{"formula": "Ag4Br3Cl2", "sg": "C2/c", "xc": "r²SCAN+rVV10", "volume [Å3/atom]": 23.8}
{"formula": "BaAgAl", "sg": "C2/m", "xc": "r2SCAN", "average Bader volume of Ba [Å3]": 30.8, "average Bader volume of Ag [Å3]": 30.9, "average Bader volume of Al [Å3]": 26.1}
{"formula": "SnAl2AuBa", "sg": "I4mm", "xc": "r2SCAN", "remark": "metallic, and in good metals electrons carry most of the heat", "Pugh's ratio B/G": 1.83, "longitudinal sound velocity vL [km s⁻¹]": 3.93, "sound velocity vT (shear mode) [km s⁻¹]": 2.21, "mean sound speed [km s⁻¹]": 2.46, "θD [K]": 252, "κph,min [W m⁻¹ K⁻¹]": 0.55}
{"formula": "Ir2TiCaGe", "sg": "I-4m2", "xc": "r2SCAN", "dNN(Ir–Ge) [angstrom]": 2.53, "dNN(Ti–Ir) [angstrom]": 2.53, "dNN(Ca–Ir) [angstrom]": 3.14}